First-principles data

HSE06 gives a Na$_\text{Si}$ center in hexagonal Ti$_3$C$_2$Si (P6$_3$/mmc) (1 in 8) a substitutional energy of 3.22 eV.
r2SCAN predicts that NbW3Si8 (P4/mmm) has an average DOS within approximately ±0.4 eV of the Fermi level of 0.186 states/eV per atom.
MACE-MPA-0 (machine-learned potential) gives a Te$_\text{Bi}$ center in rhombohedral Bi$_3$In$_3$Se$_8$ (R-3m) (1 in 6) a substitutional energy of 1.45 eV.
LDA gives trigonal AlCoIr$_2$(11-20) (P3m1) (6.8 Å film) (remark: doubtful: it includes the strain energy of another functional's geometry) a surface formation energy of 3.07 J m⁻².
PET-OMat-S (machine-learned potential) predicts that Sn substituting for P in Cs3BP2 (C2/c) (1 in 8) has a substitutional energy of 2.05 eV.
rev-vdW-DF2 gives monoclinic CdLi$_2$SiTe$_2$Se$_2$ (C2) a formation energy per atom of -0.65 eV atom⁻¹.
r2SCAN+D3(BJ) predicts that a sheet of Hf2Zr3S7Se3 (Cm) (1 layer) has a formation energy per atom of -1.71 eV atom⁻¹.
r2SCAN gives rhombohedral Ga$_2$NiBa(10-10) (R-3m) (6.0 Å film) a surface formation energy of 1.01 J m⁻².
HISS gives Sn2OF5 (C2/m) a calculated maximum gap around the Fermi energy of 4.286 eV and a calculated energy separation between the highest filled and lowest empty states of 4.286 eV.
rMS-RPBEl predicts that orthorhombic Cs$_4$H$_2$FBr (Pmmm) (remark: doubtful: it includes the strain energy of another functional's geometry) has a formation energy per atom of -1.12 eV atom⁻¹.
BEEF-vdW predicts that triclinic Mo$_2$AsS$_2$ (P-1) has an average DOS within approximately ±0.4 eV of the Fermi level of 0.383 states/eV per atom.
PBEsol gives Au5CuNi3 (Fmm2) an average DOS within approximately ±0.4 eV of the Fermi level of 1.107 states/eV per atom and an Au$_5$Cu$_4$–Au$_5$Ni$_4$ mixing energy (I4/mmm endmembers as reference) of -4.458 meV/atom.